DFT results

Ni2ScY in P4/mmm, No. 123 by r2SCAN meta-GGA → Y-site Vzz -3.70 ×10²¹ V/m², EFG asymmetry (Y) 0.00, Sc-site Vzz 1.56 ×10²¹ V/m², EFG asymmetry (Sc) 0.00, magnitude of e²qQ/h at the Sc site 8.31 MHz, highest ν_NQR(Sc) 1.78 MHz
TaTiBi3O9 in P2_1, No. 4 by r2SCAN meta-GGA → elastic tensor component C44 49.8 GPa, elastic tensor component C55 67.9 GPa, elastic tensor component C66 62.7 GPa, elastic tensor component C15 -3.2 GPa, elastic tensor component C25 -3.3 GPa, elastic tensor component C35 3.1 GPa
C16H12N2 in P2_1/c, No. 14 by r2SCAN+rVV10 → electron density-of-states effective mass 4.3 m_0, conduction band effective density of states Nc at 300 K 2.3e+20 per cm³, ΔE to next CB 0.00 eV, hole effective mass mp* 8.3 m_0, valence-band density-of-states effective mass 11 m_0, effective density of states in the valence band at 300 K 8.7e+20 per cm³
Pt3RhLa2Ge4 in P-4m2, No. 115 by r2SCAN meta-GGA → ρλ figure of merit along the worst transport axis 75.1 ×10⁻¹⁶ Ω m², transport spin polarization Pt 8 %
Al3Zn5Sr2 in P-4m2, No. 115 by r2SCAN meta-GGA → average volume of strontium atoms by Bader partitioning 19.4 Å3, average volume of zinc atoms by Bader partitioning 21.2 Å3, average volume of aluminum atoms by Bader partitioning 20.9 Å3
CrBiCaO5 in P2_1/c, No. 14 by r2SCAN+U → ΔHf -2.14 eV per atom
PrCsSiO4 in P2_1/m, No. 11 by r2SCAN meta-GGA → electron density-of-states effective mass 0.60 m_0, conduction band effective density of states Nc at 300 K 1.2e+19 per cm³, ΔE to next CB 0.27 eV, hole effective mass mp* 12 m_0, valence-band density-of-states effective mass 17 m_0, effective density of states in the valence band at 300 K 1.7e+21 per cm³
ludwigite-type Cu2FeO5B by r2SCAN+U shifted to the HSE06 gap → direct absorption edge (α = 1 μm⁻¹) 3.30 eV, computed absorption onset energy minus bandgap 0.14 eV, direct absorption edge (α = 10 μm⁻¹) 3.58 eV, linear absorption coefficient (direct transitions, 589 nm) 0.00 per μm, ideal solar conversion efficiency of a 0.5 micron thick PV cell without phonon-assisted absorption 2.2 %
Zr3Sr4O10 in I4/mmm, No. 139 by r2SCAN shifted to the HSE06 gap → n⊥c (λ = 589 nm) 1.97, n (E ∥ c, λ = 589 nm) 1.99
Y3La5O12 in I2_12_12_1, No. 24 by r2SCAN meta-GGA → average QTAIM charge of La 2.09 e, average QTAIM charge of Y 2.22 e, average QTAIM charge of O -1.43 e
V3Y2Ge4 in P2_1/c, No. 14 by r2SCAN meta-GGA → partial DOS of Y 4d states at EF per eV and Y atom 0.35, partial DOS of V 3d states at EF per eV and V atom 0.70, partial DOS of Ge 4s states at EF per eV and Ge atom 0.006, partial DOS of Ge 4p states at EF per eV and Ge atom 0.11
GaYCa2O in P4/mmm, No. 123 by r2SCAN meta-GGA → partial DOS of Ca 3d states at EF per eV and Ca atom 0.092, partial DOS of Y 4d states at EF per eV and Y atom 0.17, partial DOS of Ga 4s states at EF per eV and Ga atom 0.002, partial DOS of Ga 4p states at EF per eV and Ga atom 0.050, partial DOS of O 2p states at EF per eV and O atom 0.001